With PBEsol+D3(BJ), we obtain for 4H-SnS2 (P63mc) a volume per atom of 21.1 Å³/atom.
With DFT (r2SCAN), we obtain for cubic PtCu<sub>2</sub> (Fm-3m) a volume per atom of 15.7 Å³/atom.
With DFT (PBE), we obtain for TaNb3O8 (Pmmm) (+1% biaxial strain in the (010) plane) a longest O bond length in the first coordination shell of 2.114 angstrom and a strain along the (010) plane normal of -0.442 %.
With SevenNet-0 (machine-learned potential), we obtain for monoclinic Mg<sub>3</sub>CdZn<sub>2</sub>O<sub>6</sub> (Cm) a volume per atom of 13.0 Å³/atom.